At the HSE06 on r²SCAN geometries level, an H atom (neighbours In at 1.84 Å (which has 4 O), In at 1.96 Å (5 O); nearest O at 2.62 and 2.68 Å) at an O vacancy holding two H (charge 0; as one H on metal and a hydroxyl; the missing O was bonded to 3 In; nearest metals In at 2.0 Å, In at 2.2 Å, In at 2.3 Å, Zn at 3.0 Å and In at 3.2 Å) in amorphous InGaZnO4 (remark: such values missed their lab check, which had only other elements; a learned potential made the glass; includes a lasting rearrangement of the glass) shows a ²H quadrupolar coupling constant (C_Q) of 0.062 MHz and an asymmetry parameter η of the electric field gradient tensor of 0.17. According to LAK on r²SCAN geometries, a Zn atom (bonded to 4 O at 1.94 to 2.08 Å) in amorphous oxide of In and Zn in the atomic ratio 1:2 (melt-quench model no. 5, without defects) (remark: such values missed their lab check; a learned potential made the glass) has a nuclear quadrupole coupling constant C_Q of ⁶⁷Zn of 21.4 MHz. According to optB88-vdW//rev-vdW-DF2, the splitting of surface-bound Si₃H₈ into surface-bound SiH₃SiH₂SiH₂ and H on the Co/Si-terminated (100) face of CoSi already carrying 3.4 CO adsorbates per square nanometer (1.17 nm² of surface per periodic cell) (remark: not checked against measurements; it may split as it lands; an adsorbate has partly split) has a ΔEr (each adsorbed species calculated separately) of -0.56 eV. According to r2SCAN, crystalline InGaZnO₄ (R3m) containing 7.7×10²⁰ cm⁻³ of substitutional Tl on 6.25% of the Zn positions (crystal with separate Ga and Zn layers, neutral dopants in a periodic supercell, undoped r2SCAN lattice parameters, without SOC) (remark: not checked against measurements) has an EF relative to the CB edge (undoped host, rigid bands, equal number of added electrons) of 1.000 eV and an electronic density of states at EF from the undoped band structure, rigidly filled with the same number of conduction electrons of 1.5e+21 per eV per cm³. According to HSE06 ΔSCF on r²SCAN+rVV10 geometries, a C atom (bonded to H, 2 C and O) of intact adsorbed iPrOH on bare Si0.5Ge0.5(100), with buckled dimers (p(2×2)) (coverage 0.82 per nm²) (remark: one random arrangement of the alloy; less sure, as electrons probably drifted into a level that the hole pulls down) has a binding energy Eb of the carbon 1s level with respect to the vacuum level of the surface without adsorbates (calibrated to one measured line) of 292.25 eV. At the binary-encounter-Bethe (BEB) theory on G0W0 levels//ωB97X-D3(BJ) level, gaseous W(CO)5(py) (name: pentacarbonyl(pyridine)tungsten) (remark: not checked against measurements) shows a total electron-impact ionization cross section Q_ion(50 eV) of 32.5 Å², a total electron-impact ionization cross section Q_ion(70 eV) of 35.0 Å², a total electron-impact ionization cross section Q_ion(100 eV) of 34.7 Å², a total electron-impact ionization cross section Q_ion(200 eV) of 28.4 Å², a total electron-impact ionization cross section Q_ion(500 eV) of 17.1 Å² and a total electron-impact ionization cross section Q_ion(1000 eV) of 10.5 Å². At the HSE06 level, vanadium at the Si position adjacent to S at the C position in 4H-silicon carbide in P6₃mc (4H polytype, charge +1, spin 1, on the quasi-cubic site of C and the quasi-cubic site of Si, about C3v symmetry, nucleus: Si with 4 C at 1.85 to 1.93 Å, 2.71 Å from the atom with the most spin, mean of 3 alike) (remark: the isotropic part lacks core polarization) shows a ²⁹Si HFC Axx (principal value of smallest magnitude) of -16.6 MHz, an intermediate-magnitude principal value of the ²⁹Si hyperfine tensor of -17.3 MHz and a ²⁹Si HF tensor principal value Aii (largest in magnitude) of -19.5 MHz. At the r²SCAN+rVV10 level, Cd adatom on a free-standing 1T-SnS₂ monolayer containing a single top-layer S vacancy (as-landed position, atom supplied from below) shows a Bader charge of Cd of 0.88 e and a minimum Cd–S distance of 2.37 Å. At the RPBE on rescaled r²SCAN geometries level, an isolated 1.9 nm thick (101̄1) slab of rhenium in P6₃/mmc (18 atomic layers thick, outermost Re layer on each side 0.35 Å from the subsurface layer before relaxation) (remark: not checked against measurements) shows an energy per atom relative to the bulk crystal at 0 K of 0.309 eV/atom and a (E − E_bulk)/A at 0 K (A the nominal surface area) of 3.13 J m-2. According to r2SCAN, the F-C pair (Fᵢ–C_Ge) in germanium (at the measured lattice, charge -1, C2v symmetry, local vibrational mode: the highest of 3) (remark: the cell may be too small) has a harmonic vibrational frequency shift on substituting ¹³C for the defect's ¹²C of -20.4 cm-1. At the PBEsol level, random substitution of aluminum by bromine in aluminum in Fm3̄m (defect-to-lattice-site ratio 5.8:100) (remark: the lattice partly rebuilt itself on relaxing; a cell changed shape, which a film might not allow) shows a density ρ of 2.87 g/cm^3 and a ΔV/V0 vs. the defect-free crystal with equal site count (uncertainty ≥ 0.5 percentage points) of 7.2 %. According to HSE06-D3(BJ) on r²SCAN+rVV10 geometries, a bilayer of α-In2Se3-type In2Te3 (fourfold side down) in AbBcA BcCaB stacking (stacking listed bottom to top, anions in uppercase) (remark: not checked against measurements; a layer's own planes slip at some shifts, so it may keep its form only by symmetry) has an electrostatic potential difference (vacuum above minus vacuum below) of -1975.2 mV. According to r²SCAN + transition-state theory, amorphous indium gallium zinc oxide (In:Ga:Zn = 3:1:2 in atomic ratio) with interstitial hydrogen (sample #3, 168 atoms) (remark: a learned potential made the glass; the activation energy is too high, to judge by measurements; corrected for the glass's own relaxation) has an Ea of defect diffusion in charge state +1, 100–400 °C of 1.06 eV and a lg(D0 / cm² s⁻¹), charge state +1, Arrhenius fit over 100–400 °C of -2.5. According to rev-vdW-DF2//r²SCAN+rVV10, the reaction N2H4(g) → NH2* + NH2* (dissociative adsorption; NH2 goes to the N atom and NH2 to the In atom) at two bonded surface atoms (bare In and bare N) on bare InN(112̄0) (cell cross-section 1.40 nm² parallel to the surface) (remark: not checked against measurements) has an adsorption energy before reaction (negative if bound) of -1.85 eV and a reaction energy relative to the separated reactants of -1.50 eV. According to HSE06, the vacancy-Mg pair (Vac_Al–Mg_Al) in theta-alumina (charge -1, spin 3/2, on the Al site with 4 O at a mean 1.77 Å and the Al site with 6 O at a mean 1.93 Å, about Cs symmetry, nucleus: O with 3 Al at 1.92 to 1.94 Å, 1 Mg at 2.13 Å and 1 O at 2.17 Å, 3.4 Å from the atom with the most spin) (remark: the ground state is unsure) has a p contribution to the site's PAW-sphere spin magnetisation of 0.379 electrons. At the PBEsol on r²SCAN+rVV10 geometries level, perovskite-phase BaZrO₃ with Nb occupying 1 of the Zr sites and N occupying 1 of the O sites in 8 formula units (minimum-energy configuration among those sampled, fully optimized, P4 symmetry, a ≤ b ≤ c in pseudocubic notation) (remark: not checked against measurements) shows an a-axis Born effective charge averaged over the N atoms of -2.11 e, a mean nitrogen dynamical effective charge along the b axis of -2.11 e and a mean cc component of the Born effective charge tensor of N of -5.61 e.